Sr2Mg2ZnGa3Si4 [Cm] was studied in DFT-r2SCAN, where its mean distance between the gallium site and the 7 closest atoms equals 2.709 Å.